Simulation summary

We ran PBEsol on rescaled r²SCAN geometries on migration of the He interstitial in ruthenium monosilicide (Pm-3m) (remark: not checked against measurements; the barrier differs much at the rougher settings that chose the path) and found that its migration energy for three-dimensional diffusion excluding zero-point energy is 0.49 eV and its migration energy Em for three-dimensional diffusion including r2SCAN ZPE is 0.43 eV.

We ran rev-vdW-DF2 on a bilayer of BiTeBr (Te-Bi-Br from the bottom) on BiTeBr (Br-Bi-Te from the bottom) in AcB CaB stacking (sites lettered from the bottom, anions in capitals) (remark: not checked against measurements; sensitive to the choice of valence shells) and found that its interlayer separation measured between the facing planes of atoms is 3.125 Å.